Calculated properties

HfO₂ with the monoclinic P21/c structure, Cr acceptors on 12.5% of the cation sublattice, O-site vacancies (3.12%) providing charge compensation, zero stress, one Hf₂₈Cr₄O₆₂ special quasirandom structure (SQS)
functional: r²SCAN+rVV10
lattice angle β: 99.1 deg
volume per cation: 33.89 Å3
total magnetic moment of the cell (spin only, ferromagnetic initialization): 12 μ_B

monoclinic (P21/c) ZrO2 with Sc on 6.25% of the cation sites and compensating vacancies on 1.56% of the O sites, stress-free, one quasi-random Zr30Sc2O63 cell
functional: r²SCAN+rVV10
lattice angle β: 99.3 deg
volume per cation: 35.04 Å3

monoclinic (P21/c) ZrO₂ with Al on 6.25% of cation sites and F on 3.12% of anion sites, zero stress, one Zr₃₀Al₂O₆₂F₂ special quasirandom structure (SQS)
functional: r²SCAN+rVV10
lattice angle β: 98.9 deg
volume per cation: 34.85 Å3

HfO₂ with the monoclinic P21/c structure, Nd acceptors on 18.8% of the cation sublattice, O-site vacancies (4.69%) providing charge compensation, zero stress, one Hf₂₆Nd₆O₆₁ special quasirandom structure (SQS)
functional: r²SCAN+rVV10
lattice angle β: 97.4 deg
volume per cation: 35.85 Å3

Sc-Nb co-doped m-Hf₀.₅Zr₀.₅O₂ (P21/c), 12.5 cat% Sc and 12.5 cat% Nb, zero stress, one Hf₁₂Zr₁₂Sc₄Nb₄O₆₄ special quasirandom structure (SQS)
functional: r²SCAN+rVV10
lattice angle β: 99.2 deg
volume per cation: 34.12 Å3

monoclinic (P21/c) ZrO2 with Al on 6.25% of the cation sites, Ce on 3.12% of the cation sites and compensating vacancies on 1.56% of the O sites, stress-free, one quasi-random Zr29Al2CeO63 cell
functional: r²SCAN+rVV10
lattice angle β: 99.0 deg
volume per cation: 34.80 Å3

P21/c ZrO₂ with 6.25% of the cations replaced by Ce, zero stress, one Zr₃₀Ce₂O₆₄ special quasirandom structure (SQS)
functional: r²SCAN+rVV10
lattice angle β: 99.0 deg
volume per cation: 35.52 Å3

Ca-W co-doped m-Hf₀.₅Zr₀.₅O₂ (P21/c), 6.25 cat% Ca and 6.25 cat% W, zero stress, one Hf₁₄Zr₁₄Ca₂W₂O₆₄ special quasirandom structure (SQS)
functional: r²SCAN+rVV10
lattice angle β: 99.1 deg
volume per cation: 34.70 Å3

Y-Nb co-doped m-ZrO₂ (P21/c), 6.25 cat% Y and 6.25 cat% Nb, epitaxially strained to the (001) plane of the polar phase at -2% biaxial strain, in its own lowest-energy orientation, single Zr₂₈Y₂Nb₂O₆₄ SQS
functional: r²SCAN+rVV10
lattice angle β: 97.8 deg
volume per cation: 34.12 Å3
mean biaxial stress (tension positive): -9.3 GPa

Sn-doped m-HfO₂ (space group P21/c), 6.25 cat.% Sn, with uncompensated O vacancies at 3.12% of O sites, zero stress, one Hf₃₀Sn₂O₆₂ special quasirandom structure (SQS)
functional: r²SCAN+rVV10
lattice angle β: 98.7 deg
volume per cation: 34.14 Å3

monoclinic (P21/c) ZrO2 with Sc on 6.25% of the cation sites and compensating vacancies on 1.56% of the O sites, clamped to the polar phase's (001) plane at +1% biaxial strain, in its own lowest orientation, one quasi-random Zr30Sc2O63 cell
functional: r²SCAN+rVV10
lattice angle β: 99.0 deg
volume per cation: 35.17 Å3
mean biaxial stress (tension positive): 3.1 GPa

La-Nb co-doped m-HfO₂ (P21/c), 6.25 cat% La and 6.25 cat% Nb, zero stress, one Hf₂₈La₂Nb₂O₆₄ special quasirandom structure (SQS)
functional: r²SCAN+rVV10
lattice angle β: 98.8 deg
volume per cation: 34.86 Å3

dual cation-doped m-ZrO₂ (P21/c) with Al on 6.25% and Y on 6.25% of cation sites and charge-compensating vacancies on 3.12% of O sites, zero stress, one Zr₂₈Al₂Y₂O₆₂ special quasirandom structure (SQS)
functional: r²SCAN+rVV10
lattice angle β: 99.3 deg
volume per cation: 35.12 Å3

ZrO₂ with the monoclinic P21/c structure, Lu acceptors on 12.5% of the cation sublattice, O-site vacancies (3.12%) providing charge compensation, zero stress, one Zr₂₈Lu₄O₆₂ special quasirandom structure (SQS)
functional: r²SCAN+rVV10
lattice angle β: 99.0 deg
volume per cation: 35.41 Å3

Ca-Nb co-doped m-HfO₂ (P21/c), 3.12 cat% Ca and 6.25 cat% Nb, zero stress, one Hf₂₉Nb₂CaO₆₄ special quasirandom structure (SQS)
functional: r²SCAN+rVV10
lattice angle β: 99.2 deg
volume per cation: 34.23 Å3

HfO₂ with the monoclinic P21/c structure, Ca acceptors on 3.12% of the cation sublattice, O-site vacancies (1.56%) providing charge compensation, epitaxially strained to the (001) plane of the polar phase at +3% biaxial strain, in its own lowest-energy orientation, single Hf₃₁CaO₆₃ SQS
functional: r²SCAN+rVV10
lattice angle β: 99.6 deg
volume per cation: 34.96 Å3
mean biaxial stress (tension positive): 3.7 GPa

monoclinic (P21/c) ZrO2 with S on 3.12% of the anion sites, Zr₃₂O₆₂S₂ cell at its equilibrium lattice parameters
functional: r²SCAN+rVV10
lattice angle β: 98.7 deg
volume per cation: 35.24 Å3

Ga-Nb co-doped m-ZrO₂ (P21/c), 12.5 cat% Ga and 12.5 cat% Nb, zero stress, one Zr₂₄Ga₄Nb₄O₆₄ special quasirandom structure (SQS)
functional: r²SCAN+rVV10
lattice angle β: 98.4 deg
volume per cation: 34.26 Å3

dual cation-doped m-Hf₀.₅Zr₀.₅O₂ (P21/c) with La on 6.25% and Ti on 3.12% of cation sites and charge-compensating vacancies on 1.56% of O sites, zero stress, one Zr₁₅Hf₁₄La₂TiO₆₃ special quasirandom structure (SQS)
functional: r²SCAN+rVV10
lattice angle β: 98.6 deg
volume per cation: 35.23 Å3

ZrO₂ with the monoclinic P21/c structure, Tm acceptors on 18.8% of the cation sublattice, O-site vacancies (4.69%) providing charge compensation, zero stress, one Zr₂₆Tm₆O₆₁ special quasirandom structure (SQS)
functional: r²SCAN+rVV10
remark: the monoclinic phase is strongly distorted
lattice angle β: 97.8 deg
volume per cation: 35.57 Å3

P21/c HfO₂ with 3.12% of the cations replaced by Si, zero stress, one Hf₃₁SiO₆₄ special quasirandom structure (SQS)
functional: r²SCAN+rVV10
lattice angle β: 99.2 deg
volume per cation: 34.17 Å3

monoclinic (P21/c) ZrO2 with Sc on 6.25% of the cation sites and Ta on 6.25% of the cation sites, stress-free, one quasi-random Zr28Sc2Ta2O64 cell
functional: r²SCAN+rVV10
lattice angle β: 99.2 deg
volume per cation: 34.72 Å3

dual cation-doped m-HfO₂ (P21/c) with La on 6.25% and Y on 6.25% of cation sites and charge-compensating vacancies on 3.12% of O sites, zero stress, one Hf₂₈La₂Y₂O₆₂ special quasirandom structure (SQS)
functional: r²SCAN+rVV10
lattice angle β: 98.2 deg
volume per cation: 35.09 Å3

W-doped m-Hf₀.₅Zr₀.₅O₂ (space group P21/c), 12.5% W and 6.25% charge-compensating vacancies on the cation sites, zero stress, one Zr₁₄Hf₁₂W₄O₆₄ special quasirandom structure (SQS)
functional: r²SCAN+rVV10
lattice angle β: 99.6 deg
volume per cation: 34.40 Å3